optB88-vdW//rev-vdW-DF2 predicts that the reaction Sc(MeCp)3* → Sc(cyclo[C(CH2)CHCHCHCH])(MeCp)2* + H* on Al/Sc-terminated Al3Sc(111) precovered with 15.3 Al per nm² (2.03 nm² cell) (remark: the same calculation in rev-vdW-DF2 missed its lab check on clean surfaces' barriers; the surface itself rearranges; it binds differently on the clean surface) has an energy of the transition state less that on the clean surface, both relative to the gas of -0.13 eV.

optB88-vdW//rev-vdW-DF2 predicts that the reaction Si3H8* + I* → SiH3SiH2SiH2* + HI* on Si-terminated Mo3Si(110) precovered with 5.9 I per nm² (1.35 nm² cell) (remark: the same calculation in rev-vdW-DF2 missed its lab check on clean surfaces' barriers; the layer rearranges into a higher form than its reference, and a lower one may exist; it binds differently on the clean surface) has an energy of the transition state less that on the clean surface, both relative to the gas of 3.51 eV.